DFT results

- RbAuCl2 [R-3m]: r²SCAN+rVV10 shifted to the HSE06 gap n(E ⊥ c) at 589 nm 1.54, refractive index nc at 589 nm 1.71
- tetragonal ThGeSe [I4/mmm, No. 139]: DFT-r2SCAN Re(ε) at 633 nm 8.5, imaginary relative permittivity (2nk) at 633 nm 7.0
- monoclinic Bi₂In₄S₉ [P2₁/m, No. 11]: r²SCAN+rVV10 S 3p PDOS per atom integrated over occupied states 4.6, occupied S 3p band center relative to the valence band maximum -2.05 eV
- triclinic C₉H₆DyN₃O₇ [P1̄, No. 2]: r²SCAN+rVV10 shifted to the HSE06 gap refractive index in the long-wavelength limit 1.81, electronic dielectric constant 3.27, 589 nm refractive index 1.87, Δn (long-wavelength limit) 0.335, optical anisotropy Δn (589 nm) 0.394, Abbe number Vd 15
- PtGeS4 [P2/m]: r²SCAN+rVV10 formation energy from the elements -0.43 eV/atom
- V4CrFe [C2/m]: DFT-r2SCAN elastic stiffness C46 0.5 GPa
- orthorhombic Tl₂SnO₃ [Pnma, No. 62]: DFT-r2SCAN main component Vzz of the EFG tensor at Sn 8.83 ×10²¹ V/m², η of the EFG at Sn 0.36
- orthorhombic Tl₂CaCl₄ [Pbca, No. 61]: r²SCAN+rVV10 average QTAIM atomic volume of Tl 33.9 Å^3, average QTAIM atomic volume of Ca 12.8 Å^3, average QTAIM atomic volume of Cl 33.6 Å^3